DFT results

## Si dangling bond (backed by two Si and one Ge) with added H near the interface of HfO2/SiO2 on Si0.5Ge0.5(001) strained to Si, 0.6 Å into the Si0.5Ge0.5 from interface 4, the lower (001) face of Si0.5Ge0.5 against SiO2
r2SCAN results
remark: one site in one model; a lower structure may be missing; the same calculation in HSE06 missed its lab check
binding energy (positive if bound) relative to interstitial H 6.7 Å into the Si0.5Ge0.5 (Fermi level at mid-gap of Si0.5Ge0.5): 2.19 eV
binding energy (positive if bound) relative to interstitial H 6.7 Å into the Si0.5Ge0.5 (Fermi level at the CBM of Si0.5Ge0.5): 1.77 eV